Computed values

CdI2-type HfS$_{2}$ | HSE06+D3(BJ) | computed minimum direct band gap: 2.775 eV
Ta2CSn (space group R-3m) | vdW-DF2 (remark: without LO-TO splitting) | maximum zone-center phonon frequency (no LO-TO splitting): 601 1/cm
ordered MgHf$_{0.5}$Zr$_{0.5}$N$_{2}$ (space group P2/m) | DFT (r2SCAN) (remark: doubtful) | average electron effective mass: 0.37 m_e
CaNiCu (space group Imma) | DFT (r2SCAN) | D$_{calc}$: 5.670 g/cm^3 | ⟨d$_{NN}$⟩: 2.697 Å | lattice constant a: 5.074 Å | unit cell dimension b: 5.180 Å | unit cell dimension c: 7.236 Å | avg. NN distance at the Cu site (12 neighbors): 2.784 Å
AgAl$_{4}$Cu$_{2}$Ir (space group P3m1) | hybrid DFT (HSE06) | computed energy band gap: 0.00 eV
CaGa$_{3}$Mg (space group I$\bar{4}$m2) | DFT (PBEsol) | bulk modulus: 54 GPa
CuSe$_{2}$Y (space group C2/m) | DFT (r2SCAN) | hole effective mass (harmonic mean over directions): 0.479 m_e
CoAs2 (space group P21/c), -1% uniaxial strain along [010] | LC-ωPBE | computed minimum direct band gap: 3.906 eV [measured: unstrained CoAs2 (P21/c): band gap = 0.35 eV (thermal gap, approximate)]
GaInO$_{4}$Zn (space group R3m), under biaxial strain of -3% in the (0001) plane | AM05 | computed energy band gap: 1.27 eV [measured: unstrained GaInO4Zn (phase not stated): band gap = 3.4 eV]
ordered Cs$_{0.5}$K$_{0.5}$RbTe (space group P$\bar{3}$m1) | r2SCAN-L | computed energy band gap: 1.99 eV
TaNb2VC4 (space group P3m1) | RPA@r2SCAN | formation enthalpy: -0.13 eV/atom
MnP-type GeNi, under biaxial strain of -2% in the (001) plane | DFT (PBEsol) | lowest zone-center optical phonon frequency (negative if imaginary): 105.2 1/cm
NbPdZr$_{2}$ (space group P4/mmm) | MACE-MPA-0 (machine-learned potential) | C44: 32.34 GPa | Poisson's ratio from the Hill-averaged bulk and shear moduli: 0.369 | polycrystalline longitudinal elastic wave velocity v$_{l}$: 4.617 km/s | v$_{t}$ (polycrystal): 2.106 km/s | elastic Debye temperature θ$_{D}$: 262.4 K
NaPtPO4 (space group I4/mcm) | r2SCAN+D3(BJ)-ATM | highest Γ-point phonon frequency of the simulation cell: 1076 1/cm
Al$_{4}$Ir (space group R$\bar{3}$m) | hybrid DFT (HSE06) | lowest zone-center optical phonon frequency (negative if imaginary): 93.85 1/cm
ordered Hf$_{0.5}$Ti$_{0.5}$S$_{2}$ (space group Pmn2$_{1}$) | SCAN+rVV10 (remark: doubtful: it includes the strain energy of another functional's geometry) | formation enthalpy: -1.55 eV/atom